1. amorphous In-Ga-Zn oxide (In:Ga:Zn = 3:2:1), O atom (bonded to 1 In and 2 Ga; to 2 In and 2 Ga without the defect; 2.29 Å from the defect) at an O vacancy (charge 0; the missing O was bonded to 1 In and 2 Ga; nearest metals Ga at 1.5 Å, In at 1.9 Å, Ga at 2.2 Å, Ga at 3.4 Å and Ga at 3.5 Å): r²SCAN (remark: not checked against measurements; a learned potential made the glass; with the core hole its sign may differ) initial-state chemical shift of the O 1s binding energy from its mean in the defect-free film 0.06 eV, O 1s binding energy shift in the initial-state approximation, relative to the same atom without the defect 0.17 eV